Calculated properties

rev-vdW-DF2 predicts that trigonal Ge₂Sc₂Te₅ [P-3m1, #164] has a theoretical electronic band gap of 0.63 eV. rSCAN predicts that orthorhombic Mo₂WSi₆ [C222, #21] has a volume of 13.3 Å³ per atom. PBE+U gives triclinic Mn₇Ca₂F₁₈ [P-1, #2] a maximum spin magnetic moment on a single atom of 4.680 μ_B. rVV10 gives galena (PbS) [Fm-3m] a conduction-band effective mass of 0.15 mₑ. In the lab, it shows an electron mass of 0.16 m_e (300 K, n-type, 1-17e17 cm-3, apparent Faraday mass assuming spherical energy surfaces, Faraday rotation). PBE gives orthorhombic MgCaAsCl [Pmm2, #25] a volume of 24.7 Å³ per atom. GW (G0W0@PBE) gives Ga2AlAs3 [I-4m2] (+1% biaxial strain in the (001) plane) a theoretical electronic band gap of 1.24 eV. PBEsol gives rhombohedral AgLiCl₂ [R-3m, #166] (uniaxially strained by +1.6% along [1-100]) a lowest q = 0 optical phonon frequency ν_opt (minus sign if imaginary) of 79.09 cm⁻¹. PET-OMat-S+D3(BJ) (machine-learned potential) predicts that monoclinic TaBiBr₈ [P2/m, #10] has a modulus of rigidity (Hill average) of 6.73 GPa, an E_VRH of 17.33 GPa and an isotropic Poisson ratio (VRH) of 0.288. HSE06 gives cubic Ti₂CaBaO₆ [Fm-3m, #225] a theoretical electronic band gap of 3.34 eV. PBE predicts that cubic NiV₃ [Pm-3n, #223] (remark: doubtful: it includes the strain energy of another functional's geometry) has a formation enthalpy of -0.15 eV atom⁻¹. LDA predicts that hexagonal GaBNP [P-6m2, #187] has a mean density of states in a window of roughly ±0.2 eV centred on EF of 0.246 states/eV per atom. PBEsol gives trigonal Cd₅MgSe₃Te₃ [P3m1, #156] (uniaxially strained by +0.5% along [0001]) an average strain perpendicular to the loading direction of -0.152 %. PBEsol gives trigonal VTiHfN₃ [P-3m1, #164] (ordered, space group P-3m1, 33% unlike pairs) a volume of 9.7 Å³ per atom. PBEsol predicts that rhombohedral CoRuMo₂Ta₄ [R-3m, #166] (under biaxial strain of -2% in the (0001) plane) has a strain along the (0001) plane normal of 2.051 %. LDA gives YScGaN3 [P3m1] a conduction-band effective mass of 0.35 mₑ. Stillinger-Weber (force field) gives orthorhombic ordered HgS₀.₅Se₀.₅ [Pmn2₁, #31] a volume of 26.6 Å³ per atom. PBEsol gives Mn3Co2Al3 [P-6m2] (on the lattice of Mn3Ir2Al3) a mean density of states in a window of roughly ±0.2 eV centred on EF of 0.539 states/eV per atom, a DOS spin polarization near EF of 22.99 % and a maximum spin magnetic moment on a single atom of 3.288 μ_B. PBEsol gives CoAgAl2 [P4/mmm] (on the lattice of CoCuAl2) (remark: without LO-TO splitting) a top zone-centre optical mode of 441 cm⁻¹. SevenNet-0 (machine-learned potential) gives cubic Sn₂K [Fd-3m, #227] a bulk modulus B of 31 GPa. PBE0 gives hexagonal In₂ZnGeO₆ [P-6m2, #187] a theoretical electronic band gap of 0.00 eV. PBEsol gives hexagonal CuNi [P-6m2, #187] an average Fermi velocity of 3.446 10⁵ m/s, a maximum spin magnetic moment on a single atom of 0.189 μ_B and a structural energy difference relative to the P4/mmm form of -21.09 meV/atom. LDA predicts that TiMoN2 [Pmm2] (-1% biaxial strain in the (100) plane) (remark: doubtful) has a mean density of states in a window of roughly ±0.2 eV centred on EF of 0.074 states/eV per atom. HSEsol gives a sheet of ScInTe₃ a theoretical electronic band gap of 0.62 eV. RPBE predicts that tetragonal ordered W₀.₇₅Mo₀.₂₅O₃ [P4/mmm, #123] (under biaxial strain of -2.4% in the (110) plane) (remark: doubtful: the gap is so narrow that the bands may be crossed or inverted) has a theoretical electronic band gap of 0.13 eV. GLLB-SC predicts that orthorhombic ZrPbO₃ [Amm2, #38] (under biaxial strain of -0.8% in the (010) plane) has a theoretical Eg^dir of 5.017 eV. rev-vdW-DF2 predicts that trigonal B₂CSe [P3m1, #156] (lattice parameters set to B₂CS values) (remark: without LO-TO splitting) has a top zone-centre optical mode of 986 cm⁻¹. PBE predicts that tetragonal SnCs₂ClI₅ [I4mm, #107] has a volume of 46.9 Å³ per atom. SCAN predicts that GeSi11 [C2] (remark: doubtful) has a conduction-band effective mass of 0.27 mₑ. r²SCAN+rVV10 predicts that tetragonal ZnSnO₂ [P4mm, #99] (3 GPa) has a conduction-band effective mass of 0.43 mₑ. LDA gives tetragonal Zn₃SiO₅ [P4/nmm, #129] (under biaxial strain of +1% in the (001) plane) (remark: doubtful) a hole effective mass mh* harmonically averaged over directions of 1.423 mₑ. vdW-DF-cx gives monoclinic ordered W₀.₂₅Mo₀.₇₅O₃ [Pm, #6] (uniaxially strained by -1.5% along [100]) a theoretical Eg^dir of 1.920 eV. PET-MAD-S 1.6 (machine-learned potential) gives trigonal ordered Sn₀.₂₅Ge₁.₇₅Pb [P3m1, #156] a bulk modulus B of 47 GPa.